{"compound": "Rb2Se", "space_group": "Pnma", "system": "temperature: 300", "method": "Boltzmann equation in r²SCAN", "mean lattice thermal conductivity at 300 K by the Boltzmann equation in r2SCAN [W/(m K)]": 0.49}
{"compound": "Y4Pb2SnSi", "space_group": "Amm2, No. 38", "method": "r2SCAN", "volume [Å³ per atom]": 26.9}
{"compound": "CsBr3Cl2", "space_group": "P6_3/mmc, No. 194", "method": "r²SCAN+rVV10", "density [g/cm³]": 3.50, "cohesive energy [eV/atom]": 2.14}
{"compound": "IrSbS", "space_group": "Pmn2_1, No. 31", "system": "temperature: 300", "method": "r2SCAN", "share of the heat-carrying phonons' scattering that is by four-phonon collisions at 300 K by the Boltzmann equation in r2SCAN [%]": 3, "free path beyond which half of the heat is carried at 300 K by the Boltzmann equation in r2SCAN [nm]": 128.3}
{"compound": "Ca2HgN", "space_group": "Cmcm, No. 63", "method": "r²SCAN+rVV10", "volume [Å³ per atom]": 20.9}
{"compound": "Zr2BSe", "space_group": "P63/mmc", "method": "phonons alone in PBEsol, at 300 K", "mean free path of electrons at 300 K [nm]": 5.1}
{"compound": "Rh4As", "space_group": "Cmmm, No. 65", "method": "r2SCAN", "remark": "the magnetic order is undecided", "largest atomic moment [μB]": 0.31, "magnetisation [T]": 0.17, "size of the spin polarisation at Fermi level [%]": 7, "lead of parallel spins over the best other order [meV per magnetic atom]": 2}
{"compound": "Ruddlesden-Popper Sr2HfO4", "space_group": "I4/mmm, No. 139", "method": "HSE06", "volume [Å³ per atom]": 15.2}
{"compound": "NaAuH3", "space_group": "C2/m, No. 12", "method": "r²SCAN with independent particles and HSE06's gap", "limiting solar efficiency of a film 50 nm thick [%]": 12.7}
{"compound": "Cs3PdF5", "space_group": "Cmcm", "method": "r²SCAN+rVV10", "theoretical least direct gap [eV]": 2.54}
{"compound": "RbSnF3", "space_group": "R3c, No. 161", "method": "HSE06", "theoretical least direct gap [eV]": 5.17}
{"compound": "KNi2As2", "space_group": "I4/mmm, No. 139", "method": "r²SCAN+rVV10", "energy of formation [eV per atom]": -0.43}
{"compound": "La3CuCl3", "space_group": "Pm-3m, No. 221", "method": "r²SCAN+rVV10", "volume [Å³ per atom]": 29.1}
{"compound": "Au4Hg2Tl", "space_group": "R-3m, No. 166", "method": "PBEsol, Reuss's bound at 300 K", "Reuss bulk modulus at 300 K by PBEsol [GPa]": 68}
{"compound": "TlPbSCl", "space_group": "Cmcm, No. 63", "method": "r²SCAN+rVV10", "net moment [μB per atom]": 0.00}
{"compound": "anti-CdI2-type Ti2O", "space_group": "P-3m1", "system": "compare: structure", "method": "PBE against the same structure", "energy in PBE above the lower structure in its try's report [meV per atom]": 17}